DFT results

Q: What does DD-RSH-CAM with spin-orbit coupling give for Li$_2$ZnSiS$_4$ (No. 82)?
A: The calculated excess of the least direct gap over the band gap by DD-RSH-CAM is 0.08 eV.

Q: What does r²SCAN+rVV10 give for Li$_2$(OH)Cl (lithium hydroxychloride) (No. 99)?
A: The energy of formation is -1.85 eV per atom.